Calculated properties

Formula; Space group; Case; Method; Result
SrAuGe2; Cmcm; +2% biaxial strain in the (001) plane; BEEF-vdW; mean density of states in a window of roughly ±0.2 eV centred on E_F 0.353 states/eV per atom
Cu2NiSn; P4/mmm; [110] axis strained by -4.5%, remaining dimensions unchanged; WC; "mean density of states in a window of roughly ±0.2 eV centred on E_F 0.407 states/eV per atom; average Fermi velocity 7.471 10⁵ m/s; strain energy E_s 25.27 meV per atom; longitudinal stress in uniaxial tension (+) or compression (−) -14.69 GPa"
Al2TaN3O; Immm; -; r2SCAN meta-GGA; "density 5.782 g/cm³; average nearest-neighbor distance 1.845 angstrom; a-axis lattice constant 3.816 angstrom; b 4.179 angstrom; c-axis length 10.55 angstrom; Al-site bond distance averaged over the first neighbor shell 1.752 angstrom"
GaSeS; P1; -; r2SCAN meta-GGA; θ_D from the mean sound velocity 223.3 K
HfZrIr6B; F-43m; (001) biaxial strain, ε = +3%; DFT (PBEsol); mean atomic volume 14.8 Å³/atom
C14H9I; Pnma; -; rVV10; hole conductivity effective mass (directional harmonic mean) 2.939 m0
KLu2NbO6; P2_1/c; -; r2SCAN meta-GGA; calculated E_g (direct) 3.826 eV
Ca2WSeO8; P2/c; +2.25% [100] uniaxial strain; N12-SX; calculated bandgap 5.95 eV